Task: estimate the r2SCAN+rVV10 result for TbBi3Se6 (space group P21/m, monoclinic).
Answer: volume 28 A^3/atom

Q: What does hybrid DFT (HSE06) give for MgAl10O16 (space group R3m, rhombohedral)?
A: The net spin moment is 0.0 μ_B/atom.

Task: estimate the DFT (r2SCAN) result for Fe5GaAl2 (space group I4/mmm, tetragonal).
Answer: theoretical bandgap energy 0.0 eV

Q: What does DD-r2SCANH with spin-orbit coupling give for SrSCl (space group Cmce, orthorhombic)?
A: The DD-r2SCANH minimum direct gap minus fundamental gap is 0.42 eV.